Computed values

| Formula | Space group | System | Method | Remark | Result |
|---|---|---|---|---|---|
| ruthenium monosilicide | Pm-3m, no. 221 | in compression along [100], other stresses relaxed | r2SCAN | - | stiffness of the softest long-wavelength acoustic mode at 8% compressive strain 75.5 GPa |
| titanium aluminide | P4/mmm, no. 123 | L10 structure, in shear on (001) along [110], other stresses relaxed | r2SCAN | run without spin, though a magnetic state lies lower at the highest stress; past the first instability in r2SCAN | effective elastic constant of the slowest sound wave at shear strain γ = 21% -0.4 GPa |
| nickel | Fm-3m, no. 225 | in shear on (111) along [-1-12], other stresses relaxed | PBEsol | - | effective elastic constant of the slowest sound wave at shear strain γ = 14% 9.0 GPa |
| dimolybdenum carbide | Pbcn, no. 60 | ζ-Fe2N-type structure, axes a < c < b, in shear on (010) along [100], other stresses relaxed | r2SCAN | - | effective elastic constant of the slowest sound wave at shear strain γ = 14% 29.5 GPa |
| zinc(II) oxide | P63mc, no. 186 | wurtzite structure, in compression along [10-10], other stresses relaxed | r2SCAN | - | stiffness of the softest long-wavelength acoustic mode at 14% compressive strain 5.4 GPa |
| Nb | Im-3m | in shear on (112) along [11-1], other stresses relaxed | r2SCAN | the structure may change to another form before the highest stress; past the first instability in r2SCAN | effective elastic constant of the slowest sound wave at shear strain γ = 31.5% -3.1 GPa; effective elastic constant of the slowest sound wave at shear strain γ = 38.5% -27.9 GPa |